Calculated properties

rev-vdW-DF2//r2SCAN+rVV10 run on clean Si(100) p(2×2) with buckled dimers, reaction GaEt3 → GaEt2* + Et* (dissociative adsorption), in-plane supercell area of 1.18 nm² (remark: not checked against measurements) finished: binding energy of the reactant to the surface (negative if bound) = -1.29 eV, reaction energy ΔE_r with respect to the isolated reactants = -2.94 eV, reaction energy referenced to the separated reactants, for the most favourable site found = -3.12 eV
ωB97M-V//r2SCAN+rVV10 run on F-terminated m-HfO2(-111) (18.3 F nm⁻²), ligand transfer F* + SiH4 → H* + SiH3F, which hands H to a top Hf atom (originally bonded to 5 F and 3 O), surface area of 1.31 nm² per cell (remark: not checked against measurements; the starting site has a lower form; the surface is metastable, as it has a lower form) finished: adsorption energy E_ads prior to reaction, with negative values for exothermic adsorption = -0.32 eV, final-state energy before desorption, relative to the separated reactants = 0.74 eV, energy change of reaction at infinite separation of reactants and products, using the lowest-energy form of the surface found = 0.74 eV
RPBE//r2SCAN+rVV10 run on pristine (110) facet of rutile-phase GeO2, etch step *Ge + *OH + HBr(g) → *Ge-Br + H2O(g) (HBr turning OH into H2O; once the site has reacted with 1 HBr), simulation cell of 1.07 nm² (remark: not checked against measurements; sensitive to the slab's thickness) finished: adsorption energy ΔE_ads of the unreacted species (more negative = more strongly bound) = 0.08 eV, energy of the separated products relative to the separated reactants = 1.20 eV, ΔE on going from isolated reactants to isolated products at the preferred site among those tested = 0.72 eV, adsorbed product complex energy with respect to the isolated reactants = 0.04 eV
HSE06-D3(BJ)//r2SCAN+rVV10 run on β-Si3N4(0001) with 6.0 × 10^14 cm⁻² NH2 and 6.0 × 10^14 cm⁻² NH, etch step (*N)2(*NH)SiF + HCl(g) → (*N)2SiClF···*NH2 (HCl adding across the Si-N back bond (to *NH)), surface area of 1.50 nm² per cell (remark: not checked against measurements; a proton is already shared or passed in the adsorbed state) finished: adsorption energy E_ads prior to reaction, with negative values for exothermic adsorption = -1.13 eV
r2SCAN+rVV10 run on adsorbate-free GaAs(110), reaction H2O → OH* + H* (dissociative adsorption), A = 1.35 nm² per surface cell (remark: not checked against measurements) finished: E_ads of the unreacted molecule (negative = bound) = -0.97 eV, energy of reaction, from isolated reactants to product = -0.06 eV, reaction energy for the lowest-energy site found, from separated reactants to product = -0.54 eV
rev-vdW-DF2//r2SCAN+rVV10 run on unpassivated, adsorbate-free Ge(001) surface, 2×1, reaction Ga(C2H5)3(g) → Ga(C2H5)2* + C2H5* (dissociative adsorption; the two halves go to the two atoms of one dimer) at whichever two nearby dimer atoms give the lowest path (bare Ge and bare Ge), A = 2.56 nm² per surface cell (remark: not checked against measurements) finished: E_ads of the unreacted molecule (negative = bound) = -1.04 eV, energy of reaction, from isolated reactants to product = -1.96 eV, reaction energy for the lowest-energy site found, from separated reactants to product = -2.05 eV
HSE06-D3(BJ)//r2SCAN+rVV10 with a ωB97M-V cluster correction run on α-cristobalite SiO2(101) with 4.9 single silanols per nm², reaction Ge-O-H* + InMe3 → Ge-O-InMe2* + CH4 (next cycle's ligand exchange; following O-H* + GeCl4 → O-GeCl3* + HCl and then O-GeCl3* + H2O → O-GeCl2(OH)* + HCl and then O-GeCl2(OH)* + H2O → O-GeCl(OH)2* + HCl and then O-GeCl(OH)2* + H2O → O-Ge(OH)3* + HCl; the grafted Ge is bonded to one O of the surface), 1.63 nm² cell (remark: not checked against measurements) finished: binding energy of the reactant to the surface (negative if bound) = -0.94 eV, energy of the separated products relative to the separated reactants = -1.59 eV, reaction energy ΔE from non-interacting reactants to adsorbed products, desorption not included = -1.74 eV, ΔE for desorption of the volatile product = 0.15 eV
ωB97M-V//r2SCAN+rVV10 run on pristine hexagonal La2O3(0001), ligand transfer O* + SF4 → O-SF3* + F*, which hands F to a top La atom (originally bonded to 6 O), surface area of 1.20 nm² per cell (remark: not checked against measurements) finished: adsorption energy E_ads prior to reaction, with negative values for exothermic adsorption = -1.28 eV, reaction energy referenced to the separated reactants = -1.82 eV, energy of reaction at the most stable site found, referenced to the separated reactants = -2.82 eV
HSE06-D3(BJ)//r2SCAN+rVV10 run on bare AlN(10-10) slab, etch step SF6(g) → 3 F (each on 1 Al) + SF3 (on 1 N) (SF6 breaking its S-F bond), simulation cell of 0.93 nm² (remark: not checked against measurements) finished: adsorption energy ΔE_ads of the unreacted species (more negative = more strongly bound) = -0.37 eV, ΔE_rxn from isolated reactants to product = -5.46 eV
r2SCAN+rVV10 run on CaF2(111), ligand transfer F* + Hacac → acac* + HF, which hands acac to a top Ca atom (originally bonded to 7 F), 1.52 nm² cell (remark: not checked against measurements) finished: adsorption energy E_ads prior to reaction, with negative values for exothermic adsorption = -0.90 eV, net reaction energy including product desorption, relative to the separated reactants = 0.54 eV, final-state energy before desorption, relative to the separated reactants = -0.28 eV, desorption energy of the gaseous reaction product = 0.82 eV
r2SCAN+rVV10 run on clean (110) surface of GaSb, reaction GaCl3(g) → GaCl2* + Cl* (dissociative adsorption; GaCl2 goes to the Sb atom and Cl to the Ga atom) at two bonded surface atoms (bare Ga and bare Sb), A = 1.58 nm² per surface cell (remark: not checked against measurements) finished: E_ads of the unreacted molecule (negative = bound) = -2.09 eV, energy of reaction, from isolated reactants to product = -1.69 eV
RPBE//r2SCAN+rVV10 run on bare Re(0001), reaction SiH4 → SiH3* + H* (dissociative adsorption), 1.05 nm² cell (remark: not checked against measurements) finished: E_ads of the unreacted molecule (negative = bound) = -1.93 eV, energy of reaction, from isolated reactants to product = -2.14 eV, reaction energy for the lowest-energy site found, from separated reactants to product = -2.18 eV
RPBE//r2SCAN+rVV10 run on Co(0001) clean surface, reaction W(CO)6 → W(CO)5* + CO* (dissociative adsorption), A = 0.84 nm² per surface cell (remark: not checked against measurements) finished: E_ads of the unreacted molecule (negative = bound) = -0.09 eV, energy of reaction, from isolated reactants to product = -0.18 eV, reaction energy for the lowest-energy site found, from separated reactants to product = -0.53 eV
HSE06-D3(BJ)//r2SCAN+rVV10 run on fluorinated anatase TiO2(101) with 5.2 terminal and 5.2 bridging F per nm², etch step *TiF + HCl(g) → *TiF-Cl + H (on 1 O), where Cl is shared with Ti (HCl splitting its H-Cl bond), at a site with one Ti that starts bonded to O at 1.86, O at 1.93, O at 1.93, O at 1.96, O at 2.00 and F at 1.98 Å, 1.16 nm² cell (remark: not checked against measurements) finished: adsorption energy ΔE_ads of the unreacted species (more negative = more strongly bound) = -0.24 eV, ΔE_rxn from isolated reactants to product = 1.18 eV
ωB97M-V//r2SCAN+rVV10 run on NiCl2 (10-14), ligand transfer Cl* + Sn(acac)2 → acac* + SnCl(acac), which hands acac to a top Ni atom (originally bonded to 5 Cl), surface area of 1.44 nm² per cell (remark: not checked against measurements; crowded by its periodic images) finished: adsorption energy E_ads prior to reaction, with negative values for exothermic adsorption = -1.70 eV
ωB97M-V//r2SCAN+rVV10 run on five-coordinate site of ScF3(100), ligand transfer F* + Al(CH3)3 → CH3* + AlF(CH3)2, which hands CH3 to a top Sc atom (originally bonded to 5 F), surface area of 1.62 nm² per cell (remark: not checked against measurements) finished: adsorption energy E_ads prior to reaction, with negative values for exothermic adsorption = -1.90 eV, net reaction energy including product desorption, relative to the separated reactants = 0.65 eV
RPBE//r2SCAN+rVV10 run on Si0.5Ge0.5(100)-(2×1), with one Cl on each dimer atom, etch step (*Si)SiCl3 + HCl(g) → *SiH + SiCl4(g) (HCl breaking the last Si-Si back bond; once the site has reacted with 2 HCl), at the Si that starts bonded to Cl at 2.04, Cl at 2.04, Cl at 2.04 and Si at 2.38 Å, whose 2.38 Å bond breaks, 1.22 nm² cell (remark: not checked against measurements; includes the strain of a crowded layer; one random arrangement of the alloy) finished: adsorption energy ΔE_ads of the unreacted species (more negative = more strongly bound) = 0.06 eV
r2SCAN+rVV10 run on fluorinated (10-10) facet of wurtzite-phase ZnO carrying 11.9 F per square nanometre, ligand transfer F* + HfCl4 → Cl* + HfFCl3, which hands Cl to a top Zn atom (originally bonded to 4 F and 1 O), surface area of 1.34 nm² per cell (remark: not checked against measurements; the surface is metastable, as it has a lower form) finished: adsorption energy E_ads prior to reaction, with negative values for exothermic adsorption = -2.07 eV, net reaction energy including product desorption, relative to the separated reactants = -0.74 eV, final-state energy before desorption, relative to the separated reactants = -2.34 eV, desorption energy of the gaseous reaction product = 1.60 eV
HSE06-D3(BJ)//r2SCAN+rVV10 run on LaF3(0001), ligand transfer F* + BBr3 → Br* + BFBr2, which hands Br to a top La atom (originally bonded to 9 F), 1.33 nm² cell (remark: not checked against measurements) finished: adsorption energy E_ads prior to reaction, with negative values for exothermic adsorption = -1.62 eV, net reaction energy including product desorption, relative to the separated reactants = -1.03 eV, final-state energy before desorption, relative to the separated reactants = -2.41 eV, desorption energy of the gaseous reaction product = 1.38 eV
HSE06-D3(BJ)//r2SCAN+rVV10 run on clean InP(110), reaction In(CH3)3(g) → In(CH3)2* + CH3* (dissociative adsorption; In(CH3)2 goes to the P atom and CH3 to the In atom) at two top atoms that face each other across a trough (bare In and bare P), 1.47 nm² cell (remark: not checked against measurements) finished: binding energy of the reactant to the surface (negative if bound) = -1.53 eV, reaction energy ΔE_r with respect to the isolated reactants = -1.52 eV
r2SCAN+rVV10 run on adsorbate-free monoclinic WO3(001), reaction MeOH → OMe* + H* (dissociative adsorption), A = 1.08 nm² per surface cell (remark: not checked against measurements) finished: E_ads of the unreacted molecule (negative = bound) = -1.36 eV, energy of reaction, from isolated reactants to product = -0.26 eV, reaction energy for the lowest-energy site found, from separated reactants to product = -0.52 eV
rev-vdW-DF2//r2SCAN+rVV10 run on fluorinated β-Ga2O3 (010) surface with an F coverage of 11.6 nm⁻², ligand transfer F* + SOCl2 → Cl* + SOFCl, which hands Cl to a top Ga atom (originally bonded to 3 F and 2 O), surface area of 1.37 nm² per cell (remark: not checked against measurements; the surface is metastable, as it has a lower form) finished: adsorption energy E_ads prior to reaction, with negative values for exothermic adsorption = -0.84 eV, net reaction energy including product desorption, relative to the separated reactants = -0.25 eV, final-state energy before desorption, relative to the separated reactants = -0.67 eV, desorption energy of the gaseous reaction product = 0.42 eV, energy change of reaction at infinite separation of reactants and products, using the lowest-energy form of the surface found = -0.37 eV
rev-vdW-DF2//r2SCAN+rVV10 run on ZnF2 (110), ligand transfer F* + SnCl4 → Cl* + SnFCl3, which hands Cl to a top Zn atom (originally bonded to 5 F), surface area of 1.65 nm² per cell (remark: not checked against measurements) finished: adsorption energy E_ads prior to reaction, with negative values for exothermic adsorption = -0.97 eV, final-state energy before desorption, relative to the separated reactants = -1.24 eV, energy change of reaction at infinite separation of reactants and products, using the lowest-energy form of the surface found = 0.04 eV
ωB97M-V//r2SCAN+rVV10 run on otherwise unpassivated InAs(110) surface, reaction AsH3(g) + Cl* → AsH2* + HCl(g) (exchange with a surface group; the molecule's H atom bonds to the surface group's Cl atom, and the rest of the molecule stays on the surface) at a surface In atom, H on an adjacent As, 1.57 nm² surface cell (remark: not checked against measurements) finished: E_ads of the unreacted molecule (negative = bound) = -0.61 eV, overall reaction energy, from separated reactants to separated products = 0.84 eV
rev-vdW-DF2//r2SCAN+rVV10 run on 2×1-reconstructed diamond(001) surface, otherwise fully H-terminated, reaction C2H4(g) → C2H4* (addition to dangling bonds; one C atom bonds to each site) at the two atoms of one dimer (bare C and bare C), A = 1.01 nm² per surface cell (remark: not checked against measurements) finished: E_ads of the unreacted molecule (negative = bound) = -0.19 eV, energy of reaction, from isolated reactants to product = -3.00 eV
RPBE//r2SCAN+rVV10 run on α-AlF3(01-12) (CN = 5 site), ligand transfer F* + CCl4 → Cl* + CFCl3, which hands Cl to a top Al atom (originally bonded to 5 F), surface area of 1.92 nm² per cell (remark: not checked against measurements) finished: adsorption energy E_ads prior to reaction, with negative values for exothermic adsorption = 0.39 eV, final-state energy before desorption, relative to the separated reactants = 1.10 eV
ωB97M-V//r2SCAN+rVV10 run on hydroxylated rutile SnO2(110) with 4.7 terminal OH and 4.7 bridging OH per nm², reaction O-SnMe3* + H2O → O-SnMe2(OH)* + CH4 (co-reactant's ligand exchange; following O-H* + SnMe4 → O-SnMe3* + CH4; the grafted Sn is bonded to one O of the surface), A = 1.29 nm² per surface cell (remark: not checked against measurements; sensitive to the slab's thickness) finished: E_ads of the unreacted molecule (negative = bound) = -0.67 eV
RPBE//r2SCAN+rVV10 run on Cl-covered Ge(001)-2×1, reaction SiH2(g) + Cl* → SiH2Cl* (insertion in a surface bond) at a surface Sn atom next to Ge, 2.56 nm² cell (remark: not checked against measurements; a structure isn't fully relaxed) finished: E_ads of the unreacted molecule (negative = bound) = -1.10 eV, energy of reaction, from isolated reactants to product = -2.68 eV
rev-vdW-DF2//r2SCAN+rVV10 run on HfF4 (100), ligand transfer F* + AlCl3 → Cl* + AlFCl2, which hands Cl to a top Hf atom (originally bonded to 6 F), surface area of 1.52 nm² per cell (remark: not checked against measurements) finished: adsorption energy E_ads prior to reaction, with negative values for exothermic adsorption = -1.42 eV, net reaction energy including product desorption, relative to the separated reactants = 0.01 eV, final-state energy before desorption, relative to the separated reactants = -1.53 eV, desorption energy of the gaseous reaction product = 1.54 eV
HSE06-D3(BJ)//r2SCAN+rVV10 run on hydroxylated bixbyite In2O3(111), OH_br density = 3.4 nm⁻² (br = bridging), reaction O-SnBr3* + H2O → O-SnBr2(OH)* + HBr (co-reactant's ligand exchange; following O-H* + SnBr4 → O-SnBr3* + HBr; the grafted Sn is bonded to one O and one OH of the surface), A = 1.78 nm² per surface cell (remark: not checked against measurements) finished: E_ads of the unreacted molecule (negative = bound) = -1.02 eV, overall reaction energy, from separated reactants to separated products = 0.83 eV, product-complex energy relative to the separated reactants (products adsorbed, not yet desorbed) = 0.46 eV, energy cost of desorbing the gaseous product from the surface = 0.38 eV